Zn2InAl3O8 [R-3m]
functional: HSE
calculated E_gap: 4.59 eV

K2CdThTe4 [P2/m, monoclinic]
functional: GGA-PBEsol
calculated E_gap: 0.94 eV